DFT results

Calculations on the v_C^0 defect in wurtzite SiC (supercell of 36 atoms) with PBE+D3(BJ) (remark: doubtful) yield a total spin moment per cell of 2 μ_B.

With WC, we obtain for the (11-20) surface of In2CO in R3m (5.5 Å film) (remark: doubtful) a work function of 4.61 eV.

Calculations on Ti3CN2 in Immm with r2SCAN meta-GGA (remark: doubtful: it includes the strain energy of another functional's geometry) yield a formation energy per atom of -1.68 eV/atom.

Calculations on a neutral Mo-on-W antisite (site 2 of 3) in W3MoTe8 in Pmm2 (24-atom cell) with rev-vdW-DF2 yield an average outward movement of the atoms coordinating the defect site of -0.004 Å and a maximum displacement of a host atom from its unrelaxed position of 0.006 Å.